At the transition-state theory on optB88-vdW//r2SCAN+rVV10 (no better than guessing on published processes) level, the initial uptake of tetrakis(dimethylamido)zirconium after the inhibitor acetic acid (100 Pa; a full layer wherever it stays) on pair of bare Cu(111) and, as its reference, amorphous SiO2 with 4.1 OH/nm² (precursor pressure of 10 Pa) (remark: r2SCAN+rVV10 missed its lab check on sticking probabilities; first steps on ideal surfaces, not a film's selectivity; one patch of a glass that a learned potential made; the limits are for a further step that takes 1 s or no time; the slab has a lower form; this approach missed its lab check on selectivity; uptake on Cu(111) is rough; uptake on SiO2 is rough) shows a lower bound on log10 of the ratio of uptake rates, Cu(111) to SiO2, at 150 °C of -13.3 and a log10(uptake rate on Cu(111) / uptake rate on SiO2) at 150 °C, upper limit of -5.4.